First-principles data

fluorinated monoclinic HfO2(001), with 7.6 bridging F per nm², recoil ejection of O from the surface, kick 25° from the outward normal at a random open azimuth to the O atom, which has 2 O-Hf bonds to the surface and lies 0.21 Å below the highest atom, 1.06 nm² cell at 0 K by HSE06 on r²SCAN geometries (remark: not checked against measurements) → unrelaxed removal energy of neutral O (all atoms fixed) 9.47 eV
Si(100)-(2×1):H surface (one H per dimer atom) after substitution of I for H at 0.8 sites/nm², recoil ejection of SiI from the surface, COM kick to SiI along the outward normal, 3 Si-Si bonds to slab, group's Si at depth 2.29 Å from topmost atom, A$_{cell}$ = 1.18 nm², T = 0 K by RPBE on r²SCAN geometries (remark: the same calculation in r2SCAN missed its lab check on differences between elements' cohesive energies) → energy required to fully detach neutral SiI without re-optimisation of either fragment 5.64 eV